HSE06@PBE run on CdCl2-type CdBr2 (space group R-3m) finished: calculated minimum direct band gap = 4.053 eV [measured: band gap = 4.5 eV]
GGA-PBEsol run on monoclinic intermetallic PdNi4 (space group C2/m) finished: cell parameter a = 8.342 Å, lattice constant b = 2.553 Å, lattice parameter c = 6.164 Å, ρ_calc = 10.02 g/cm^3, average nearest-neighbor distance = 2.441 Å, angle β between the conventional lattice vectors a and c = 120.5 deg